First-principles data

Cd3Zn3S2TeSe3 in Pm by DFT (PBEsol) → formation energy -0.6 eV/atom
NaGaAs in C2/m by DFT (r2SCAN) → formation energy -0.5 eV/atom
ordered Ca₂Ir₂GaSi₀.₅Ge₀.₅ in I4mm by hybrid DFT (HSE06) → formation energy -0.8 eV/atom
Sn₂TeS₆ in P3̄1m, two-dimensional crystal, 1L by TM (remark: doubtful: it includes the strain energy of another functional's geometry) → formation energy -0.3 eV/atom